Calculated properties

## Fe₃Al₂Si₃ (P1̄), temperature: 300
Boltzmann equation in PET-MAD, on a structure that the potential relaxed and DFT didn't results
share of the lattice thermal conductivity that is tunnelling between modes at 300 K by the Boltzmann equation in a learned potential: 4.09 %
share of the heat-carrying phonons' scattering that is by four-phonon collisions at 300 K by the Boltzmann equation in a learned potential: 3.5 %
free path beyond which half of the heat is carried at 300 K by the Boltzmann equation in a learned potential: 38.8 nm
lattice thermal conductivity along a at 300 K by the Boltzmann equation in a learned potential: 9.53 W/(m K)
lattice thermal conductivity along b at 300 K by the Boltzmann equation in a learned potential: 10.47 W/(m K)
lattice thermal conductivity along c at 300 K by the Boltzmann equation in a learned potential: 9.36 W/(m K)

## Mg₃Be₂Te₂Se₃ (R3m), temperature: 300
Boltzmann equation in PET-MAD, on a structure that the potential relaxed and DFT didn't results
share of the lattice thermal conductivity that is tunnelling between modes at 300 K by the Boltzmann equation in a learned potential: 0.51 %
share of the heat-carrying phonons' scattering that is by four-phonon collisions at 300 K by the Boltzmann equation in a learned potential: 12.1 %
free path beyond which half of the heat is carried at 300 K by the Boltzmann equation in a learned potential: 79.9 nm
lattice thermal conductivity along a at 300 K by the Boltzmann equation in a learned potential: 22.11 W/(m K)
lattice thermal conductivity along b at 300 K by the Boltzmann equation in a learned potential: 22.11 W/(m K)
lattice thermal conductivity along c at 300 K by the Boltzmann equation in a learned potential: 11.85 W/(m K)

## NaYMg₄Se₆ (P3̄m1), temperature: 300
Boltzmann equation in PET-MAD, on a structure that the potential relaxed and DFT didn't results
share of the lattice thermal conductivity that is tunnelling between modes at 300 K by the Boltzmann equation in a learned potential: 2.00 %
share of the heat-carrying phonons' scattering that is by four-phonon collisions at 300 K by the Boltzmann equation in a learned potential: 13.0 %
free path beyond which half of the heat is carried at 300 K by the Boltzmann equation in a learned potential: 29.4 nm
lattice thermal conductivity along a at 300 K by the Boltzmann equation in a learned potential: 7.88 W/(m K)
lattice thermal conductivity along b at 300 K by the Boltzmann equation in a learned potential: 7.88 W/(m K)
lattice thermal conductivity along c at 300 K by the Boltzmann equation in a learned potential: 2.49 W/(m K)

## ordered Mg₀.₅Zn₀.₅O (P3m1), temperature: 300, grain: 20
Boltzmann equation in PET-MAD, on a structure that the potential relaxed and DFT didn't results
share of the lattice thermal conductivity that is tunnelling between modes at 300 K by the Boltzmann equation in a learned potential: 0.25 %
share of the heat-carrying phonons' scattering that is by four-phonon collisions at 300 K by the Boltzmann equation in a learned potential: 6.8 %
free path beyond which half of the heat is carried at 300 K by the Boltzmann equation in a learned potential: 72.5 nm
lattice thermal conductivity along a at 300 K by the Boltzmann equation in a learned potential: 49.21 W/(m K)
lattice thermal conductivity along b at 300 K by the Boltzmann equation in a learned potential: 49.21 W/(m K)
lattice thermal conductivity along c at 300 K by the Boltzmann equation in a learned potential: 37.83 W/(m K)